DFT-HSE06 run on N-doped amorphous In-Ga-O (one N_O, In:Ga = 1:1), site-averaged (n = 4), defect anion environment 2 In + 1 Ga, EF at the conduction band minimum, reference states ½N₂ and ½O₂ (remark: a learned potential made the glass; not checked against measurements, and a related check on crystals missed; a single hole may be bound too weakly) finished: formation energy (charge 0) = 4.72 eV
DFT-r2SCAN run on glassy InGaZnO₄, Zn atom (bonded to 5 O; 2.37 Å from the defect) at interstitial H (charge -1; as H on metal; nearest metals Zn at 1.7 Å, In at 1.9 Å, Zn at 2.4 Å, In at 3.1 Å and Ga at 3.5 Å) (remark: such values missed their lab check; a learned potential made the glass; usually not the lowest form at this charge) finished: quadrupole coupling C_Q of ⁶⁷Zn = -12.0 MHz, field-gradient asymmetry η = 0.77
B3LYP-D4/C-PCM run on intermediate in the aqueous cleavage of the Si-H bond of Si(OH)F2-H by water, 3 further explicit waters, in pure water, associative path; at this point: adduct finished: Si-H distance (bond to the leaving group) = 1.468 Å
CCSD(T)//ωB97X-D3(BJ) run on the gas-phase dissociative electron attachment e⁻ + LaH2(OH) → LaH2 + OH⁻ (remark: not checked against measurements) finished: thermochemical threshold energy at 0 K = 3.70 eV
RPBE//rev-vdW-DF2 run on additional O adatom on Ru(0001) already carrying 10.1 O atoms/nm², slab area 1.59 × 10⁻¹⁴ cm² per cell (remark: the same calculation in rev-vdW-DF2 missed its lab check on clean surfaces; the clean surface's cell may differ in width) finished: change in adsorption energy from the clean surface (positive if weaker) = 0.78 eV
r²SCAN+rVV10 run on SiMe3(OH) adsorbed on hydroxylated monoclinic ZrO2(-111), with 4.5 bridging OH per nm², molecular adsorption, coverage 0.75 nm⁻² (remark: at best metastable, as a reacted form is lower in r2SCAN+rVV10; a bond of the surface opens) finished: deformation energy of the surface = 0.48 eV, deformation energy of the adsorbate = 0.37 eV, interaction energy of the deformed adsorbate and surface = -2.33 eV, nonlocal dispersion term of the adsorption energy = -0.39 eV
r²SCAN+rVV10 run on M-phase (P21/c) HfO₂ (001) film with 6 layers of metal ions and vacuum on both sides, 1 NH₃(ads) per side per cell, cell area 26 Å² (remark: not checked against measurements; sensitive to the arrangement of H; the k-mesh can miss a band edge) finished: ionisation energy (face with the higher vacuum level) = 6.07 eV, ionisation energy (face with the lower vacuum level) = 5.90 eV, electron affinity (face with the higher vacuum level) = 1.90 eV, electron affinity (face with the lower vacuum level) = 1.72 eV, theoretical band gap (counting any surface states) = 4.2 eV
DFT-r2SCAN run on Mg at the Rh(111)/α-quartz SiO₂(0001) coincidence interface with O-terminated SiO₂, solute on the most open Rh site, one per 0.81 nm², 13:4 cell match, 13.9° rotation, SiO₂ strain -1.5% and -1.5% (remark: not checked against measurements; an idealized interface, with no sites tried inside the SiO2; a lower, rearranged form isn't counted; the solute relaxes over 1 Å off that site) finished: segregation energy from a substitutional site in bulk Rh (negative if bound) = -1.70 eV
RPBE + harmonic transition-state theory on rescaled r²SCAN geometries and vibrations run on AlTi in P4/mmm, No. 123, boron interstitial migration, in the direction of most rapid transport, [001] (remark: not checked against measurements; run without spin, though r2SCAN would give the crystal moments) finished: log10 of the diffusivity in m²/s (100 °C) = -33.0, log10 of the diffusivity in m²/s (400 °C) = -20.6, log10 of the diffusivity in m²/s (800 °C) = -14.8, activation energy of diffusion (Arrhenius slope at 400 °C) = 2.06 eV, log10 of the diffusion prefactor D0 in m²/s (400 °C) = -5.1
transition-state theory on ωB97M-V//r²SCAN+rVV10 run on Si(100)-(2×1), with one H on each dimer atom, etch step (*Si)2(*SiH)SiH + HBr(g) → (*Si)2SiHBr + *SiH2 (HBr breaking the Si-Si dimer bond), 1.18 nm² cell (remark: r2SCAN+rVV10 missed its lab check on barriers) finished: log10 of the rate of crossing the barrier in s⁻¹ (from the gas at 1 Torr, per free site, 25 °C) = -17.1, log10 of the rate of crossing the barrier in s⁻¹ (from the gas at 1 Torr, per free site, 250 °C) = -8.5, log10 of the rate of crossing the barrier in s⁻¹ (from the gas at 1 Torr, per free site, 600 °C) = -3.7, log10 of the rate constant of crossing the barrier in s⁻¹ (from the adsorbed state, 25 °C) = -10.8, log10 of the rate constant of crossing the barrier in s⁻¹ (from the adsorbed state, 250 °C) = -1.3
HSE06-D3(BJ)//r²SCAN+rVV10 with a CCSD(T) cluster correction run on α-cristobalite SiO2(101) with 4.9 single silanols per nm², etch step (*O)2Si(OH)2 + H2O(g) + NH3(g) → (*O)Si(OH)3 + *OH + NH3(g) (H2O breaking the Si-O back bond, with NH3 as the proton's relay; once the site has reacted with 1 H2O), 1.63 nm² cell (remark: not checked against measurements; a better way to the gas may need less) finished: desorption energy of the gaseous product = 0.66 eV
ωB97M(2) with measured sublimation enthalpies and rev-vdW-DF2's formation energy of the solid run on reaction Co(tmeda)Cl2(g) + 6 SiHCl3(g) → CoSi(s) + tmeda(g) + 5 SiCl4(g) + 3 H2(g), tmeda: tetramethylethylenediamine (remark: the same calculation in ωB97M-V missed its lab check) finished: reaction enthalpy at 298 K = -1.19 eV
rev-vdW-DF2//r²SCAN+rVV10 run on HfCp2Me2 adsorbed on Si0.5Ge0.5(100)-(2×1), with one H on each dimer atom, molecular adsorption, coverage 0.82 nm⁻² (remark: not checked against measurements; one random arrangement of the alloy) finished: adsorption energy (negative if bound) = -0.51 eV
rev-vdW-DF2 run on breakdown of COOH already adsorbed on Al/Sc-terminated Al₃Sc(111) into CO* and OH* (remark: not checked against measurements) finished: reaction energy (each species adsorbed separately) = -1.10 eV
B2GP-PLYP-D3(BJ)//ωB97X-D3(BJ) run on Br-atom loss on electron ionization of gaseous SiHBr (products: SiH⁺ + Br + 2 e⁻) (remark: not checked against measurements) finished: thermochemical threshold energy at 0 K = 11.56 eV
RPBE ΔSCF on r²SCAN+rVV10 geometries run on bare (0001)-oriented cobalt surface, Al atom (in C4H10Al; bonded to 2 C, and to 3 Co of the surface) of reacted AlEt3 (split into C4H10Al (on Co) and C2H5 (on Co)), θ = 1.19 nm⁻² (remark: not checked against measurements; other products may be lower) finished: core-level Al 2p3/2 binding-energy shift (relative to Al bonded to 3 C in gaseous AlEt3, after adding the adsorbate-free surface's work function) = -1.86 eV